Within HSE, IrPt4NiSi4 in Pm is found to have a computed band-gap energy of 0.0 eV.
Within r²SCAN, a neutral Pd vacancy (4-fold site) in Pd₅CuSe₈ in I4̄m2 (28-atom cell) is found to have a D(E) averaged from about 0.4 eV below to about 0.4 eV above E_F of 0.467 states/eV per atom.
Within GGA-PBEsol, a neutral Eu vacancy in EuMn₂As₂ in P3̄m1 (30-atom cell) is found to have an average outward displacement of the defect's nearest neighbors of -0.017 Å and a maximum displacement of a host atom from its unrelaxed position of 0.029 Å.
Sn₅Ge₁₁ in Pm was studied in r²SCAN, where its computed HOMO-LUMO gap equals 0.000 eV.